Calculated properties

When C4H7O4N7 [No. 2] is calculated with r2SCAN+rVV10, the enthalpy of formation is -0.12 eV/atom. We ran r2SCAN+U on PbTiO4 [No. 109] and found that its bulk modulus is 186 GPa. We ran r2SCAN on BaHf(PO4)2 [No. 164] and found that its computed band-gap energy is 5.11 eV. We ran r2SCAN+rVV10 on BiIn3Te2 [I4/mmm] and found that its enthalpy of formation is -0.28 eV/atom. In the lab, MgSe (Fm-3m) shows a formation enthalpy of -272 kJ/mol (NaCl type (B1), 298 K). In the lab, MgSe (phase not stated) shows a cohesive energy of 3.43 eV per atom (heats of formation). When rock-salt MgSe [Fm-3m] is calculated with the RPA on formation and cohesion (on r2SCAN's orbitals), the E_coh (RPA) is 3.40 eV/atom and the ACFDT-RPA formation energy is -1.53 eV/atom. We ran r2SCAN on Ba4Zn [No. 139] and found that its enthalpy of formation is -0.08 eV/atom. We ran HSE06 on K3B6O10Br [No. 160] and found that its computed minimum direct band gap is 6.70 eV. We ran HSE06 on Sm4Si2O7S3 [I41/amd] (remark: 4f moments left out) and found that its net magnetic moment μ is 0.00 μ_B/atom. We ran r2SCAN+rVV10 on CdGaAlSe4 [No. 82] and found that its enthalpy of formation is -0.84 eV/atom. When AgIn2AsSe2 [I-4m2] is calculated with derived from the RPA on the volume (on r2SCAN's orbitals), the theoretical density from the RPA equilibrium volume is 5.66 g/cm3. When BaP8 [No. 2] is calculated with r2SCAN, the bulk modulus is 41 GPa. We ran r2SCAN on LaIr2Ge2 [No. 129] and found that its modulus of rigidity (G) is 58 GPa and its Young's modulus E is 156 GPa. When BaBS3 [P1] is calculated with diffusion Monte Carlo on cohesion (with LDA's fixed nodes), the DMC cohesive energy is 4.63 eV/atom. When Ni5Ge [No. 67] is calculated with r2SCAN, the atomic volume is 10.9 Å³/atom. We ran r2SCAN on K3Li3P2 [No. 156] and found that its net magnetic moment μ is 0.00 μ_B/atom. We ran r2SCAN+rVV10 on InSbTe3 [No. 11] and found that its net magnetic moment μ is 0.00 μ_B/atom. When Nd2Ti3O8I2 [Pbcn] is calculated with r2SCAN+rVV10, the atomic volume is 16.4 Å³/atom. When Ag2ZnSiTe4 [No. 82] is calculated with r2SCAN+rVV10, the modulus of rigidity (G) is 17 GPa and the Young's modulus E is 46 GPa. When Y2Ru3Ge5 [No. 72] is calculated with r2SCAN+rVV10, the mass density is 8.07 g/cm3, the decomposition energy ΔE_d (compound minus competing phases) is -40 meV/atom, the cohesive energy is 5.60 eV/atom and the Fermi-level density of states is 0.14 per eV per atom. We ran r2SCAN+rVV10 on Ge5Se4S [No. 12] and found that its net magnetic moment μ is 0.00 μ_B/atom. When hexagonal molybdenum phosphide is calculated with r2SCAN, the tensile strain at maximum stress is 36 % and the c-axis ideal tensile strength σ_ideal is 51.7 GPa. When MnV2O4 [Fd-3m] is calculated with r2SCAN, the tensile strain at maximum stress is 28 % and the ideal strength in ⟨100⟩ tension is 31.5 GPa. We ran r2SCAN on CaRu3B2 [P6/mmm] and found that its mass density is 7.66 g/cm3, its decomposition energy ΔE_d (compound minus competing phases) is 57 meV/atom, its cohesive energy is 5.84 eV/atom and its Fermi-level density of states is 0.65 per eV per atom. We ran HSE06, with r2SCAN's spin-orbit correction on In3AsP2 [No. 9] and found that its computed band-gap energy (E_g) in the PV cell is 1.02 eV.